Calculated properties

Compound	System	Theory	Remark	E_t − E_v (+3/+2), Al0.25Ga0.75N [eV]	Depth of the (+3/+2) level below the Al0.25Ga0.75N conduction band minimum [eV]	ε(+3/+2) − E_VBM, a-SiO2 [eV]	E_CBM(a-SiO2) − ε(+3/+2) [eV]
Ga vacancy near the SiO2/Al0.25Ga0.75N interface, polar faces	0.8 Å into the Al0.25Ga0.75N from interface 1, the metal face, (0001), of Al0.25Ga0.75N against SiO2, at a site bonded to 3 N + 1 O	hybrid DFT (HSE06)	one site in one model; the defect moves or rebonds away from this site; includes a wider rearrangement of the stack; not converged with the cell's size; this method missed its lab check	1.67	2.05	2.64	4.83